We ran r2SCAN molecular dynamics on one impact of a neutral 5 eV O atom on free monolayer of h-BN (incident along the normal, aimed at a point 0.1 Å from the highest B atom, on a line that passes 0.10 Å from B at the top and 1.38 Å from N at the top, slab at 0 K) (remark: not checked against measurements; the total energy wasn't well conserved; one trajectory, not a mean) and found that its E_kin(reflected O) is 0.68 eV and its percentage of initial kinetic energy retained by the reflected oxygen is 13.6 %.